| compound | case | method | remark | lower limit of log10 of the uptake-rate ratio Cu(111)/La2O3 at 150 °C | lower limit of log10 of the uptake-rate ratio Cu(111)/La2O3 at 250 °C | lower limit of log10 of the uptake-rate ratio Cu(111)/La2O3 at 350 °C | upper limit of log10(R_Cu(111)/R_La2O3) for uptake at 150 °C | upper limit of log10(R_Cu(111)/R_La2O3) for uptake at 250 °C | upper limit of log10(R_Cu(111)/R_La2O3) for uptake at 350 °C |
|---|---|---|---|---|---|---|---|---|---|
| bare Cu(111) versus hydroxylated hexagonal La2O3(0001), with 10.0 OH per nm² | initial uptake of HfCl4 with no inhibitor, precursor at 10 Pa | transition-state theory on optB88-vdW//r²SCAN+rVV10 (no better than guessing on published processes) | r2SCAN+rVV10 missed its lab check on sticking probabilities; first steps on ideal surfaces, not a film's selectivity; the limits are for a further step that takes 1 s or no time; the slab has a lower form; this approach missed its lab check on selectivity; uptake on La2O3 may be too high | -8.1 | -9.6 | -10.6 | 0.0 | 0.0 | 0.0 |